With PBE, we obtain for MnSnO3 in R3c (remark: not the ground state) a formation energy per atom of -1.50 eV per atom.